DFT results

Compound	Symmetry	Case	Method	Remark	Result
gas-phase dissociative electron attachment e⁻ + Cu(OH)(iPr-amd) → Cu(iPr-amd)⁻ (rearranged) + OH	-	iPr-amd: N,N'-diisopropylacetamidinato	ωB97M-V//ωB97X-D3(BJ)	not checked against measurements; the double hybrid and the other functionals disagree	thermodynamic threshold energy at 0 K 2.37 eV
wurtzite ZnO with Ca on 25% of the cation sites	-	(0001) film at +2% biaxial strain, one quasi-random Zn36Ca12O48 cell, single domain	r²SCAN+rVV10	not checked against measurements	elastic constant C11 171 GPa; elastic constant C12 113 GPa; elastic constant C13 96 GPa; elastic constant C33 126 GPa; elastic constant C44 42 GPa
SiH₃CH₃* → CH₃* + SiH₃* step on a mixed Co/Si-terminated CoSi(100) slab carrying 1.9 co-adsorbed Cp per nm²	-	A = 1.56 nm²	r²SCAN+rVV10//rev-vdW-DF2	not checked against measurements; it may split as it lands; the slab's lower magnetic state isn't used	reaction energy for separately adsorbed reactants and products -0.19 eV
α-Al2O3	R-3c	Ca on Al's site next to Zr on Al's site, charge +1, spin 1/2, about C1 symmetry, nucleus: Ca with 6 O at 2.06 to 2.40 Å, part of the defect, 4.08 Å from the atom with the most spin	HSE06	the isotropic part lacks core polarization	isotropic ⁴³Ca hyperfine coupling a -12.4 MHz; anisotropic ⁴³Ca hyperfine constant b (A∥ = a + 2b) -3.56 MHz
GaF₃(011̄2) (5-fold-coordinated site)	-	reaction Ga(N2H4)* + 3 F* → Ga vacancy + GaF3(N2H4)(g) at a top Ga atom (originally bonded to 5 F), cell area 2.01 nm²	RPBE//r²SCAN+rVV10	not checked against measurements	ΔE_des of the etch product 2.59 eV
bare p(2x2) Ge(100) slab with buckled Ge–Ge dimers	-	band of the Mo-Ge stretch of Ge bonded to three Ge and Mo (mixed with the motion of the slab's own bonds; one mode per cell) at the reacting site after the step MoO2Cl* → MoO2* + Cl* (earlier: MoO2Cl2 dissociates at its bond to Cl), simulation cell of 1.3 nm²	r²SCAN+rVV10	not checked against measurements; the product may have lower forms	surface-normal component of the infrared intensity per cell 0.0 km/mol
a-In₂O₃	-	O atom (neighbours In at 2.00 Å (which has 4 O), In at 2.13 Å (6 O), In at 2.14 Å (6 O); 2.74 Å from the defect) at an O vacancy (charge +2; the missing O was bonded to 4 In; nearest metals In at 2.3 Å, In at 2.5 Å, In at 2.5 Å, In at 2.7 Å and In at 3.7 Å), spectral broadening 1 eV, measured ZnO peak used as the energy calibration standard	r²SCAN with half a core hole	not checked against measurements; a learned potential made the glass	X-ray absorption cross-section σ at O K-edge peak 1 of 6 0.97 Mb; absolute height of the 2nd of 6 peaks in the oxygen K-edge absorption spectrum 1.02 Mb; O K-edge absorption cross section at the 3rd of 6 peaks 0.63 Mb; maximum cross-section of the 4th of 6 peaks in the O K-edge absorption spectrum 0.60 Mb; maximum cross-section of the 5th of 6 peaks in the O K-edge absorption spectrum 0.54 Mb; maximum cross-section of the 6th of 6 peaks in the O K-edge absorption spectrum 0.50 Mb
Ag diffusion along the Σ5(210)[001] STGB in fcc Ir	-	-	PBEsol	the same calculation in r2SCAN missed its lab check	E_seg relative to the most stable bulk Ir site (negative = bound) -0.98 eV